Simulation summary

crystal	case	functional	length of the developing zinc–fluorine bond [Å]	BO_Mayer(Zn–F) of the forming bond
activated complex through which RuOF₄ and Zn(C₂H₅)₂ exchange ligands in the gas phase to form RuO(C₂H₅)F₃ and Zn(C₂H₅)F	S = 0 pathway	ωB97X-V	2.42	0.07